Simulation summary

At the r2SCAN+rVV10 level, a C atom (bonded to 2 O, and to Si of the surface) of intact adsorbed CO2 on bare NiSi(010), in the setting Pnma, whose b is the shortest axis (coverage 0.89 per nm²) (remark: the thin slab distorts; the surface is metastable, as it has a lower form) shows a shortest bond length C-O of 1.19 Å, a longest bond length C-O of 1.39 Å, a bond length C-Si (to the surface) of 1.97 Å and a height above the adsorbate-free surface's top heavy atom of 1.7 Å.
At the r2SCAN+rVV10 level, a C atom (bonded to 2 O and C) of intact adsorbed acetic acid on Rh(111) (clean surface) (at a coverage of 1.01/nm²) shows a shortest bond length C-O of 1.24 Å, a longest bond length C-O of 1.31 Å, a bond length C-C of 1.49 Å and a height above the adsorbate-free surface's top heavy atom of 3.1 Å.
According to r2SCAN+rVV10, a C atom (bonded to 2 O and C, and to Ru of the surface) of intact adsorbed CF3COOH on bare RuAl(110) surface (at a coverage of 1.00/nm²) has a shortest bond length C-O of 1.36 Å, a longest bond length C-O of 1.43 Å, a bond length C-C of 1.52 Å, a bond length C-Ru (to the surface) of 2.05 Å and a height above the adsorbate-free surface's top heavy atom of 2.0 Å.
At the r2SCAN+rVV10 level, a C atom (in C9H21O6Ti; bonded to 2 O and 2 C) of the adsorbed product of the step O-Ti(OiPr)3* + O3 → O-Ti(OiPr)2(OCMe2-OOOH)* (earlier: Ti(OiPr)4 binds at O-H and loses OiPr as iPrOH) on hydroxylated anatase TiO2 (001) facet with 4.7 singly coordinated OH groups per nm² (at a coverage of 0.78/nm²) (remark: the real surface's full reconstruction is left out; the product may have lower forms) shows a shortest bond length C-O of 1.40 Å, a longest bond length C-O of 1.43 Å, a shortest bond length C-C of 1.52 Å, a longest bond length C-C of 1.53 Å and a height above the adsorbate-free surface's top heavy atom of 2.8 Å.